Calculated properties

initial complex of WCl$_{5}$ with Zn(C$_{2}$H$_{5}$)$_{2}$ on the gas-phase ligand-exchange pathway to W(C$_{2}$H$_{5}$)Cl$_{4}$ + Zn(C$_{2}$H$_{5}$)Cl, 2S+1 = 2 by ωB97X-D3(BJ) -> interatomic distance R(W-Cl) for the bond cleaved during the reaction 2.31 Å, Mayer bond order of the W–Cl bond broken in the reaction 1.02, interatomic distance R(Zn-C) for the bond cleaved during the reaction 1.97 Å, Mayer bond order of the Zn–C bond broken in the reaction 0.96, W-C bond distance (bond that forms during the reaction) 3.95 Å, Mayer bond order of the W–C bond formed in the reaction 0.02
single W atom adsorbed on the Ru(0001) surface at a biaxial tensile strain of 3% by RPBE (remark: not checked against measurements) -> adatom migration barrier for hopping in the most favorable direction 0.563 eV